| Compound | Symmetry | Case | Theory | Remark | Result |
|---|---|---|---|---|---|
| Al6PtSr | P4/mmm | neutral Pt-on-Al antisite (PtAl) (5-fold site), 32-atom host supercell | r2SCAN | - | DOS within ~0.4 eV of EF 0.305 states/eV per atom |
| AlPd2Y | P63/mmc | neutral Y-on-Al antisite (YAl), 32-atom host supercell | r2SCAN | - | DOS within ~0.4 eV of EF 0.519 states/eV per atom |
| V3Ag2SbS6 | P31m | - | PBEsol | - | DOS within ~0.4 eV of EF 0.499 states/eV per atom |
| Cu4AuZr | F-43m | neutral missing Cu atom (VCu), 24-atom host supercell | r2SCAN | - | DOS within ~0.4 eV of EF 0.415 states/eV per atom |
| Pd7In3 | C2/m | neutral Pd vacancy (site 1 of 4), 30-atom cell | HSE06 | - | DOS within ~0.4 eV of EF 0.245 states/eV per atom |
| CoRh2W | Ama2 | - | HSE06 | - | DOS within ~0.4 eV of EF 0.418 states/eV per atom; spin polarisation near the Fermi level 15.54 %; largest on-site spin moment 1.935 Bohr magnetons |
| GaZnPd2Sr | I-4m2 | - | r2SCAN | - | DOS within ~0.4 eV of EF 0.415 states/eV per atom |
| Ru3HfC | Pm-3m | Ta substitutional on Hf (TaHf), 1 of 8 replaced | PBEsol | - | DOS within ~0.4 eV of EF 0.317 states/eV per atom |
| AlZr4N3 | P63/mmc | neutral missing N atom (VN) (site 1 of 2), 48-atom host supercell | HSE06 | - | DOS within ~0.4 eV of EF 0.249 states/eV per atom |
| AgAu3Sr2 | Cm | neutral missing Au atom (VAu) (site 3 of 3), 24-atom host supercell | optPBE-vdW | - | DOS within ~0.4 eV of EF 0.330 states/eV per atom |
| Cu4Au2Pt | I4/mmm | Ag substitutional on Pt (AgPt), 1 of 4 replaced | PBEsol | - | DOS within ~0.4 eV of EF 0.327 states/eV per atom |
| La2Pd4NiSb3 | P-4m2 | neutral La vacancy, 30-atom cell | r2SCAN | - | DOS within ~0.4 eV of EF 0.748 states/eV per atom |
| Nb4ZnSnC2 | P-6m2 | neutral Zn-on-Sn antisite, 32-atom cell | PBEsol | - | DOS within ~0.4 eV of EF 0.447 states/eV per atom |
| Nb2Ir6Al3Si | I4mm | - | GAM | - | DOS within ~0.4 eV of EF 0.266 states/eV per atom |
| Cu7Ge | Fm-3m | - | BLYP | doubtful | DOS within ~0.4 eV of EF 0.302 states/eV per atom |
| Mn2ZrLiSe6 | P-3m1 | neutral missing Se atom (VSe) (next to 3 Mn), 30-atom host supercell | HSE06 | - | DOS within ~0.4 eV of EF 0.204 states/eV per atom; spin polarisation near the Fermi level 96.34 %; total spin magnetic moment of the cell 23 Bohr magnetons; largest on-site spin moment 4.214 Bohr magnetons |
| Ti5TaAl2C4 | P-3m1 | neutral Ti vacancy (site 1 of 3), 48-atom cell | r2SCAN | - | DOS within ~0.4 eV of EF 0.358 states/eV per atom |
| Ta2W2S7Te | P1 | - | HSE06+D3(BJ) | - | DOS within ~0.4 eV of EF 0.330 states/eV per atom |
| InAl5Rh2Y6Ge4 | Amm2 | - | HSE06 | - | DOS within ~0.4 eV of EF 0.233 states/eV per atom |
| In3Ni2 | P-3m1 | Y substitutional on In (YIn) (6-fold site), 5.56% Y-doped | vdW-DF2 | - | DOS within ~0.4 eV of EF 0.436 states/eV per atom |
| Hf4GeC2Bi | P-6m2 | Si substitutional on Ge (SiGe), 1 of 4 replaced | PBEsol | - | DOS within ~0.4 eV of EF 0.400 states/eV per atom |
| AlNi6Te2 | Cm | neutral Ni-on-Te antisite (NiTe) (5-fold site), 36-atom host supercell | GAM | - | DOS within ~0.4 eV of EF 0.994 states/eV per atom; spin polarisation near the Fermi level -13.09 %; total spin magnetic moment of the cell 1.442 Bohr magnetons; largest on-site spin moment 0.784 Bohr magnetons |
| Zn4Zr3Se | I4/mcm | N substitutional on Se (NSe), 1 of 4 replaced | r2SCAN | - | DOS within ~0.4 eV of EF 0.454 states/eV per atom |
| Pd2Co3 | P-6m2 | Ir substitutional on Co (IrCo) (site 2 of 4), 16.7% Ir-doped | optB88-vdW | - | DOS within ~0.4 eV of EF 1.242 states/eV per atom; spin polarisation near the Fermi level -34.83 %; total spin magnetic moment of the cell 9.147 Bohr magnetons; largest on-site spin moment 1.774 Bohr magnetons |